TaNb3Ru4, (010) film, about 12 Å thick (on the ordered crystal's own axes), with V for the outermost Nb / DFT (PBEsol) / mean distance to the nearest neighbour 2.556 Å / height between the outermost atoms 10.66 Å / distance from a replaced site to the nearest atom of the rest of the film 2.427 Å
(110)-oriented tetragonal ordered Ta$_{0.5}$Nb$_{0.5}$Ru surface (space group P4/mmm), t$_{film}$ = 6.5 Å / DFT (PBE) / mean distance to the nearest neighbour 2.666 Å / distance between the film's outermost nuclei 4.487 Å / shortest distance between two atoms 2.618 Å
(110)-oriented tetragonal Fe$_{2}$CoNi surface (space group P4/mmm), t$_{film}$ = 6.2 Å / DFT (PBE) / mean distance to the nearest neighbour 2.412 Å / distance between the film's outermost nuclei 4.183 Å / shortest distance between two atoms 2.357 Å
BaRh2AsP (space group I4mm), (100) surface, 4.0 Å film / DFT (PBEsol) / mean distance to the nearest neighbour 2.471 Å / distance between the film's outermost nuclei 3.266 Å / shortest distance between two atoms 2.237 Å